Calculations on rhombohedral Ga5N2PSb2 (R3m, #160) (on the lattice of Ga5N2PAs2) with SOGGA yield a density of states within about 0.2 eV of the Fermi level of 0.175 states/eV per atom.
With PBEsol+SOC, we obtain for Ba2HfTaO6 (P4/mmm) (+2% biaxial strain in the (110) plane) a density of states within about 0.2 eV of the Fermi level of 0.237 states/eV per atom.
Calculations on hexagonal barium platinum copper antimonide Ba2PtCuSb2 (P-6m2, #187) (+1.5% biaxial strain in the (0001) plane) with r²SCAN yield a density of states within about 0.2 eV of the Fermi level of 0.466 states/eV per atom, an energy relative to the unstrained cell of 6.122 meV/atom and a mean in-plane stress, positive in tension of 2.137 GPa.
Calculations on rhombohedral CoNi3Ag4 intermetallic (R3m, #160) with N12 yield a density of states within about 0.2 eV of the Fermi level of 1.020 states/eV per atom, a spin polarisation near the Fermi level of -51.12 % and a largest spin moment on one atom of 1.630 μB.
Calculations on CaAg2 (Imma) (-1% biaxial strain in the (001) plane) with mBEEF (remark: doubtful: the k-mesh, or the interpolation on it, may be too coarse) yield a density of states within about 0.2 eV of the Fermi level of 0.360 states/eV per atom.
With GGA-PBEsol, we obtain for RhCo3 (P-6m2) (remark: doubtful: the average over energy may be far from the value at the Fermi level itself, and can even change the other way) a density of states within about 0.2 eV of the Fermi level of 1.119 states/eV per atom.
Calculations on tetragonal lanthanum rhodium sulfide La3RhS2 (I4/mmm, #139) with r²SCAN (remark: doubtful) yield a density of states within about 0.2 eV of the Fermi level of 0.788 states/eV per atom.
With MS1, we obtain for Si4CSn3 (R3m) (at 3 GPa) a density of states within about 0.2 eV of the Fermi level of 0.114 states/eV per atom.
Calculations on orthorhombic PtAgCuAl intermetallic (Pmmm, #47) (-1.6% biaxial strain in the (001) plane) with SCAN yield a density of states within about 0.2 eV of the Fermi level of 0.327 states/eV per atom and a mean Fermi velocity of 7.978 10⁵ m/s.
With r²SCAN, we obtain for trigonal Ir2Pt7 intermetallic (P-31m, #162) a density of states within about 0.2 eV of the Fermi level of 1.587 states/eV per atom, a shear modulus (Hill average) of 87.85 GPa, a Young's modulus (Hill average) of 239.7 GPa, an elastic constant C11 of 410.1 GPa, an elastic constant C12 of 249.0 GPa and an elastic constant C13 of 224.0 GPa.
With r2SCAN+rVV10, we obtain for monoclinic CrAsS4 (C2/m, #12) (started as C2/m (form 2)) a density of states within about 0.2 eV of the Fermi level of 0.323 states/eV per atom, a spin polarisation near the Fermi level of 44.42 %, a largest spin moment on one atom of 2.631 μB and an energy relative to the C2/m (form 1) structure of 4.400 meV/atom.
With GGA-PBEsol, we obtain for cubic titanium iron silicide TiFeSi2 (Fm-3m, #225) a density of states within about 0.2 eV of the Fermi level of 0.974 states/eV per atom, a mean Fermi velocity of 2.523 10⁵ m/s, a spin polarisation near the Fermi level of 56.24 % and a largest spin moment on one atom of 0.928 μB.
With optB88-vdW, we obtain for trigonal Zr2Ni4ZnAl intermetallic (P-3m1, #164) a density of states within about 0.2 eV of the Fermi level of 0.701 states/eV per atom.
With r²SCAN, we obtain for Cr3Si-type Mo3Al (+1.5% biaxial strain in the (111) plane) (remark: doubtful: the average over energy may be far from the value at the Fermi level itself, and can even change the other way) a density of states within about 0.2 eV of the Fermi level of 0.460 states/eV per atom.
Calculations on YAgPb (P63/mmc) with DFT-LDA yield a density of states within about 0.2 eV of the Fermi level of 0.501 states/eV per atom.
Calculations on monoclinic Fe3Pd2Ni intermetallic (C2/m, #12) (at 9 GPa) with r²SCAN yield a density of states within about 0.2 eV of the Fermi level of 0.559 states/eV per atom, a spin polarisation near the Fermi level of -59.17 % and a largest spin moment on one atom of 3.017 μB.
With r2SCAN+rVV10, we obtain for hexagonal zirconium telluride ZrTe2 (P63mc, #186) (+3.6% uniaxial strain along [11-20], other dimensions held) a density of states within about 0.2 eV of the Fermi level of 0.210 states/eV per atom.
Calculations on hexagonal VRuGa intermetallic (P63/mmc, #194) (on the lattice of VNiGa) with GGA-PBEsol yield a density of states within about 0.2 eV of the Fermi level of 0.612 states/eV per atom, a shear modulus (Hill average) of 75.32 GPa, a Young's modulus (Hill average) of 209.2 GPa, an elastic constant C11 of 535.7 GPa, an elastic constant C12 of 333.1 GPa and an elastic constant C13 of 153.9 GPa.
With DFT-LDA, we obtain for rhombohedral Rh4Fe intermetallic (R-3m, #166) (at 12 GPa) a density of states within about 0.2 eV of the Fermi level of 1.273 states/eV per atom, a spin polarisation near the Fermi level of 1.34 % and a largest spin moment on one atom of 2.283 μB.
With r2SCAN+rVV10, we obtain for cubic calcium cadmium oxide Ca3CdO (Pm-3m, #221) a density of states within about 0.2 eV of the Fermi level of 0.522 states/eV per atom.
Calculations on Nb5Ni3 (P4/mmm) with r²SCAN yield a density of states within about 0.2 eV of the Fermi level of 0.826 states/eV per atom.
Calculations on rhombohedral tungsten cobalt nickel silicide W2CoNiSi2 (R-3m, #166) with GGA-PBEsol yield a density of states within about 0.2 eV of the Fermi level of 0.744 states/eV per atom, a shear modulus (Hill average) of 67.14 GPa, a Young's modulus (Hill average) of 182.2 GPa, an elastic constant C11 of 287.9 GPa, an elastic constant C12 of 178.7 GPa and an elastic constant C13 of 171.1 GPa.
Calculations on hexagonal yttrium iron antimonide Y6FeSb2 (P-62m, #189) with GGA-PBEsol yield a density of states within about 0.2 eV of the Fermi level of 1.028 states/eV per atom, a spin polarisation near the Fermi level of 7.93 %, a largest spin moment on one atom of 1.180 μB, a magnetocrystalline anisotropy (positive for an easy axis) of -0.011 meV/atom, a magnetocrystalline anisotropy per volume (positive for an easy axis) of -0.066 MJ/m³ and an orbital moment of the most magnetic element of 0.049 μB.
With HSE, we obtain for rocksalt InAs a density of states within about 0.2 eV of the Fermi level of 0.455 states/eV per atom and a mean Fermi velocity of 9.410 10⁵ m/s.